Simulation summary

We ran LAK on r2SCAN geometries on an O atom (bonded to 1 Ga and 2 Zn at 1.80 to 1.93 Å) in amorphous InGaZnO_x (In/Ga/Zn molar ratio 1/1/2) (defect-free, quenched sample 4) (remark: such values missed their lab check; a learned potential made the glass) and found that its ¹⁷O C_Q is 4.31 MHz.
We ran DFT-r2SCAN on a stack of Si3N4 on Si(111) (interface 2) (remark: one small model of the interface; the same calculation in HSE06 missed its lab check) and found that its valence band offset, E_VBM(Si) − E_VBM(a-Si₃N₄) is 0.97 eV and its CBO, CBM of a-Si₃N₄ minus CBM of Si is 1.83 eV.
We ran DFT-r2SCAN on wurtzite Al0.67Sc0.33N with Lu on 8.33% of the cation sites (stress-free, one quasi-random Al28Sc16Lu4N48 cell) and found that its c-axis longitudinal acoustic velocity with piezoelectric stiffening is 7.75 km s⁻¹.
We ran ωB97M-V/SMD//B3LYP-D4 on the first intermediate in the aqueous cleavage of the Si-H bond of Si(GeH3)2(OH)-H (a cluster model of SiGe) by F⁻ (3 further explicit waters, etchant at 1 mol/L, associative path; at this point: adduct) and found that its Wiberg index of the scissile Si–H bond to the leaving group is 0.86, its net atomic charge of the silicon centre from intrinsic atomic orbitals is 1.00 e, its leaving H atom charge (IAO) is -0.20 e and its Wiberg bond order (WBO) of the new silicon–fluorine bond is 0.38.
We ran HSE06 on r2SCAN+rVV10 geometries on a bilayer of WSSe (S-W-Se from the bottom) on MoSe2 in AbA CbC stacking (sites lettered from the bottom, anions in capitals, strained to a common lattice) (remark: not checked against measurements) and found that its calculated band gap is 1.50 eV.
When a free-standing (001) slab of monoclinic (P21/c) Hf₀.₅Zr₀.₅O₂ with 6 cation layers (Hf and Zr in alternate planes, with 1 NH3 taken up on each face per 27 Å² cell) is calculated with one-shot HSE06 on r2SCAN+rVV10 orbitals and geometries (remark: not checked against measurements; sensitive to the arrangement of H; the k-mesh can miss a band edge), the ionization potential (IP) at the face with the higher vacuum level is 6.73 eV, the IP (surface with the lower vacuum level) is 6.57 eV, the depth of the conduction band minimum below the higher of the two surface vacuum levels is 1.75 eV, the χ (surface with lower E_vac) is 1.60 eV and the calculated band gap (counting any surface states) is 4.97 eV.
We ran PBE0-D3(BJ)//ωB97X-D3(BJ) on the Se(CF₃) + Cl⁻ channel of DEA to gaseous Se(CF₃)Cl (remark: not checked against measurements) and found that its reaction threshold energy from thermochemistry at 0 K is -0.89 eV.
When a vacancy of Mg next to a vacancy of O in MgO [Fm-3m] (charge -1, spin 1/2, about C4v symmetry, nucleus: O with 5 Mg at 1.99 to 2.06 Å, 4.81 Å from the atom with the most spin, mean of 4 alike) is calculated with r2SCAN on HSE06 geometries, the ¹⁷O quadrupolar coupling constant CQ is 1.21 MHz and the net spin within the atom's Voronoi cell is 0.014 electrons.
We ran r2SCAN+rVV10 on a vacuum-separated ZrO₂ (010) slab containing 6 cation planes and constructed from the non-centrosymmetric orthorhombic structure (space group Pca2_1) (polar axis c, with 1 NH3 taken up on each face per 27 Å² cell) (remark: not checked against measurements) and found that its E_surf (mean of both faces, relative to the crystal and free NH3 at 0 K) is 1.14 J m⁻², its total energy referenced to the bulk monoclinic (P21/c) crystal and isolated NH₃ molecules at T = 0 K is 353.6 meV per cation, its parent bulk phase energy with the monoclinic (P21/c) bulk set to zero is 34.8 meV per cation and its mean NH₃ uptake energy per molecule, relative to the adsorbate-free film (negative if downhill) is -1.590 eV.
We ran PBE0-D3(BJ)/SMD//B3LYP-D4 with no outer waters on the aqueous conversion of [Al(HO2)3(H2O)3] (octahedral, singlet, ligand bound by 3 O, protonated at O ×3) to [Al(HO2)2(H2O2)(OH)(H2O)2] (octahedral, singlet, ligand bound by 2 O and 1 OH, protonated at O ×3 and coordinated O) (balanced by liquid water; ligand, in any protonation state: peroxide) (remark: not checked against measurements) and found that its standard free energy change ΔG° at 25 °C is -0.8 kJ/mol.
We ran PBE0-D3(BJ)//ωB97X-D3(BJ) on gaseous [LiF]2 (name: lithium fluoride dimer) (remark: not checked against measurements) and found that its IP_vert is 11.68 eV and its IE_ad is 10.17 eV.
We ran ωB97M-V//ωB97X-D3(BJ) on gaseous TeCl(OMe) (name: chloro(methoxo)tellurium) (remark: not checked against measurements) and found that its IP_vert is 8.58 eV, its IE_ad is 8.35 eV, its vertical EA is 0.42 eV, its AEA is 1.96 eV and its vertical electron detachment energy of the anion is 3.38 eV.
When Zn+Ti co-substituted rocksalt AlN (cation-site fractions: 4.17% Zn, 4.17% Ti) (stress-free, one quasi-random Al44Zn2Ti2N48 cell) is calculated with DFT-r2SCAN (remark: the same calculation in r2SCAN+rVV10 missed its lab check), the ΔE vs. wurtzite (B4) is 341.2 meV per formula unit.
When an O vacancy with added NH near the interface of amorphous HfO2 on amorphous InGaZn4O7 (0.2 Å into the amorphous HfO2 from interface 1) is calculated with DFT-r2SCAN (remark: one site in one model; one charge is only metastable; the glass itself may hold the carrier; the passivant doesn't stay bonded at the defect; the same calculation in HSE06 missed its lab check), the ε(+1/0) − E_VBM, a-InGaZn₄O₇ is -0.17 eV.
We ran a collision-limit estimate on ωB97M(2)//PBE0-D3(BJ) on the gas-phase reaction BHEt2 → BHEt + Et (remark: not checked against measurements) and found that its upper-limit estimate of log10(k∞ / s⁻¹) at T = 200 °C is -26.8, its upper-limit estimate of log10(k∞ / s⁻¹) at T = 300 °C is -18.6 and its upper-limit estimate of log10(k∞ / s⁻¹) at T = 400 °C is -12.9.
When the reactant-side complex (gas-phase protolysis, GaF₃ + HCl → GaClF₂ + HF) (singlet) is calculated with ωB97X-D3(BJ), the H–F distance (bond formed in the reaction) is 2.45 Å and the MBO of the H–F bond that forms in the reaction is 0.00.
When a C atom (bonded to 3 H and Si; one of 2 alike) of intact adsorbed SiMe2(NMe2)2 on Co(0001) (clean surface) (coverage 1.19 per nm²) is calculated with PBEsol ΔSCF on r2SCAN+rVV10 geometries (remark: not checked against measurements; the hole is probably overscreened in this small cell), the chemical shift of the carbon 1s binding energy relative to C with 3 H and one Si as neighbours in bis(dimethylamino)dimethylsilane vapour, with the surface's pre-adsorption work function added is 0.07 eV.
We ran HSE06 (relaxed in HSE06) on a V_O filled by two H in amorphous In-Ga-O, In:Ga = 2:1 (mean over sites, Fermi level at the conduction band minimum, against ½O2 and ½H2) (remark: a learned potential made the glass; not checked against measurements) and found that its formation energy in charge state +2 is 2.37 eV and its formation energy in charge state 0 is 4.06 eV.
We ran r2SCAN+rVV10 on ZrCl4 adsorbed on diamond(100)-(2×1), with one H on each dimer atom (coverage 0.99 per nm², intact) and found that its energy cost of deforming the surface to its adsorbed geometry is 0.00 eV, its E_def(adsorbate) is 0.00 eV, its E_int between the deformed adsorbate and surface is -0.39 eV, its E_ads,nl (nonlocal dispersion part of the adsorption energy) is -0.32 eV, its ZPE change on adsorption is 0.01 eV and its highest harmonic ν̃ of the adsorbate is 425 cm-1.
When a free-standing 1.03 nm thick (110) film of PtAl [P2₁3, cubic] (18 atomic layers, both faces Al-terminated and cut 0.65 Å above the next Al/Pt layer, 300 K, current along [1-10]) is calculated with DFT-r2SCAN (remark: not checked against measurements), the ballistic electrical conductance per unit transverse length is 5.09 G₀/nm, the ballistic Landauer conductance per cross-sectional area G/A is 0.381 ×10¹⁵ S/m², the ballistic conductance per unit area relative to bulk is 1.95 and the conductivity relative to bulk at the same constant relaxation time is 1.60.
When an O atom (bonded to 3 In and 1 Ga; 3.50 Å from the defect) at an O vacancy holding one H (charge +1; as H on metal; the missing O was bonded to 1 In and 2 Ga; nearest metals Ga at 2.1 Å, In at 2.3 Å, Ga at 2.7 Å, Ga at 3.3 Å and In at 3.5 Å) in amorphous indium gallium oxide with an atomic In:Ga ratio of 3:1 is calculated with LAK on r2SCAN geometries (remark: such values missed their lab check; a learned potential made the glass), the ¹⁷O C_Q is -2.40 MHz.
We ran r2SCAN ΔSCF on r2SCAN+rVV10 geometries on an O atom (in Cl3H2HfO2Y; bonded to Hf and Y) of the adsorbed product of the step Y-O-H* + HfCl4 → Y-O-HfCl3* + HCl (earlier: YCp3 binds at O-H and loses Cp as CpH, then H2O replaces the grafted group's Cp with OH, releasing CpH (twice)) on α-cristobalite SiO2(101) with 4.9 single silanols per nm² (coverage 0.61 per nm²) (remark: its lab check passed, but had no case like this; one OH had gained or lost an atom beforehand, which the equation doesn't show; the product may have lower forms) and found that its EB(O 1s) (adsorbate-free surface E_vac = 0, calibrated to one experimental line) is 536.17 eV, its O 1s binding energy shift relative to the substrate peak is -1.80 eV, its initial-state part of BE(O 1s) − BE(substrate O 1s) is -0.71 eV and its O 1s core-level shift from the substrate line (final-state part only) is -1.09 eV.
We ran HSE06 on r2SCAN geometries on an In atom (neighbours O at 2.04, 2.06, 2.06 and 2.06 Å; nearest metal Zn at 3.08 Å; 2.31 Å from the defect) at an O vacancy (charge +2; the missing O was bonded to 2 In and 2 Zn; nearest metals In at 2.2 Å, Zn at 2.2 Å, Zn at 2.2 Å, In at 2.3 Å and Zn at 3.6 Å) in amorphous InGaZnO_x (In/Ga/Zn molar ratio 5/1/6) (remark: such values missed their lab check, which had only other elements; a learned potential made the glass; includes a lasting rearrangement of the glass) and found that its quadrupole coupling constant C_Q of ¹¹⁵In is 260 MHz and its ηQ is 0.48.
When W on a lattice site in elemental silver (Ag) [Fm3̄m, cubic] is calculated with RPBE (remark: the same calculation in PBEsol missed its lab check), the relaxation volume ΔV_rel is -2.6 Å^3, the formation energy sensitivity to equibiaxial tensile strain in the (111) plane, ∂E_form/∂ε is 14 meV/% and the strain derivative of the defect formation energy under uniaxial tension along [100] is 2 meV/%.